| Compound | Space group | System | Method | Remark | Result |
|---|---|---|---|---|---|
| ZrC | Fm-3m | dissolved Sn, rich limits set by the pure elements or spontaneous vacancies, ignoring other compounds | optB86b-vdW on r2SCAN geometries | the same calculation in r2SCAN missed its lab check | equilibrium activation energy Q for diffusion via C vacancies in the Zr-rich limit, measured from its lowest-energy site 2.99 eV; equilibrium Ea for C-vacancy-assisted diffusion from the ground-state site, C-rich 5.91 eV |
| WC | P-6m2 | dissolved Au, rich limits set by the pure elements or spontaneous vacancies, ignoring other compounds | RPBE on r2SCAN geometries | the same calculation in r2SCAN missed its lab check; this route is in doubt | equilibrium activation energy Q for diffusion via C vacancies in the W-rich limit, measured from its lowest-energy site 8.77 eV; equilibrium Ea for C-vacancy-assisted diffusion from the ground-state site, C-rich 9.98 eV |
| MoC | P-6m2 | dissolved Ag, rich limits set by the pure elements or spontaneous vacancies, ignoring other compounds | optB86b-vdW on r2SCAN geometries | the same calculation in r2SCAN missed its lab check; this route is in doubt | equilibrium activation energy Q for diffusion via C vacancies in the Mo-rich limit, measured from its lowest-energy site 6.89 eV; equilibrium Ea for C-vacancy-assisted diffusion from the ground-state site, C-rich 8.24 eV |